Calculated properties

Hf3Te2 in I4/mmm, Gd substituting for Hf (10-fold site), 1 in 15 by rVV10 => substitution energy 0.71 eV
Sr3Pd4Sn7 in P-1 by BEEF-vdW => DOS within ~0.4 eV of EF 0.454 states/eV per atom
Ag3VTe4 in P-43m, Na_Ag, sublattice concentration 1/12 by DFT-HSE06 => theoretical maximum bandgap in the neighbourhood of the Fermi energy 1.305 eV, theoretical highest occupied to lowest unoccupied eigenvalue gap 1.305 eV
ScHf4In5 in P4/mmm, neutral N_i, 40 atoms/cell by r2SCAN+rVV10 => DOS within ~0.4 eV of EF 0.636 states/eV per atom
thallium nickelate (TlNiO3) in Pnma, (001)-oriented surface, 5.2 Å slab by PET-OMat-S (machine-learned potential) => surface energy σ 0.81 J/m²
calcium selenite (CaSeO3) in P21/c, P_O (site 2 of 3), sublattice concentration 1/24 by DFT-HSE06 => unit-cell edge length a 6.553 angstrom, b-axis lattice constant 6.912 angstrom, c 8.286 angstrom, d_avg (doped site to nearest atom) 2.169 angstrom, per-atom volume change ΔV/V0 4.989 %
Cu2PdGeSe4 in I-42m, P substituting for Se, 1 in 16 by r2SCAN+rVV10 (remark: doubtful: it includes the strain energy of another functional's geometry) => substitution energy 0.37 eV
V3FeMn2Ge2N2 in Fmm2 by SevenNet-0 (machine-learned potential) (remark: doubtful) => ΔE_mix vs. I4/mcm Fe2MnGeN and I4/mcm V2MnGeN 1.152 meV per atom